Simulation summary

When fluorite-type NiSi₂(110)/tetragonal Ba₄As₂O(001) is calculated with r²SCAN+rVV10, the shortest distance across is 2.44 Å and the interface dipole is 1.67 eV.
When the RuO₂(110)/ML GeSe contact is calculated with r²SCAN+rVV10 (remark: the sheet didn't stay whole), the unrelaxed work of separation is 1.99 J/m², the spacing is 1.72 Å, the work function of the contact is 5.50 eV and the change of vacuum level on adding the sheet is -1.01 eV.
We ran an optimally tuned hybrid (PBE-based) on Ca2 F2 O2 (space group C2/m, No. 12) and found that its calculated excess of the least direct gap over the band gap, by the optimally tuned hybrid is 0.53 eV, its tuned share of exact exchange at short range is 39.4 % and its spread of the Wannier function that it's tuned on is 1.82 Å².
When hexagonal Co(0001)/α-Mg₃Sb₂(101̄1) is calculated with r²SCAN+rVV10, the shortest distance across is 2.56 Å and the interface dipole is 1.93 eV.
We ran r²SCAN+rVV10 on fcc Au(111)/trigonal ThCu₂P₂(0001) (remark: this method failed a lab check: work of separation) and found that its work of separation is 1.68 J/m².
We ran r²SCAN+rVV10 on antiperovskite Na₃OCl(100)/rhombohedral NaScO₂(101̄4) and found that its work of separation is 1.21 J/m², its shortest distance across is 2.09 Å and its interface dipole is -0.368 eV.
We ran r²SCAN+rVV10 with HSE06 band edges on the cubic PbSe(100)/cubic SrTiO₃(100) heterojunction and found that its valence offset (film less substrate) is 2.64 eV and its conduction offset (film less substrate) is -0.384 eV.
We ran r²SCAN+rVV10 on I41md NbAs(101) on F-43m InAs(110) (remark: this method failed a lab check: work of separation) and found that its work of separation is 1.72 J/m².